Simulation summary

- NiPtGe [F-43m]: PET-OMat-S (machine-learned potential) compression modulus 156 GPa
- AuGeAs [P3m1]: DFT (PBEsol) compression modulus 98 GPa
- ordered HfSSe0.5Te0.5 [P3m1]: rVV10 compression modulus 34 GPa
- FeCu2Al4 [I4/mmm]: HSE03 compression modulus 124 GPa
- Y3SbSe2 [Immm]: MACE-MPA-0 (machine-learned potential) compression modulus 66 GPa
- Ti3Mn3IrRh2Sn3 [Imm2]: DFT (PBEsol) compression modulus 209 GPa
- Sc3Se2Te2 [C2/m]: SevenNet-l3i5 (machine-learned potential) compression modulus 35 GPa
- LaYSeS [R3m]: PET-MAD-S 1.6 (machine-learned potential) compression modulus 81 GPa
- KMg2GaO4 [I-42m]: MACE-MPA-0 (machine-learned potential) compression modulus 83 GPa
- Zn2SiS4 [Fd-3m]: BEEF-vdW compression modulus 81 GPa
- HfMoCN [P31m]: DFT (PBEsol) compression modulus 264 GPa
- HfZr2O3 [P-62c]: DFT (PBEsol) compression modulus 220 GPa
- CsRbLi4Br6 [C2/m]: PET-MAD-S 1.6 (machine-learned potential) compression modulus 21 GPa
- BaLa2Zn2 [Cmmm]: DFT (PBEsol) compression modulus 24 GPa
- V2CuGa [P4/mmm]: HISS compression modulus 181 GPa
- Ba2CaB2O6 [R-3m]: DFT (PBEsol) (remark: doubtful: the cell is unstable against strain in DFT) compression modulus 88 GPa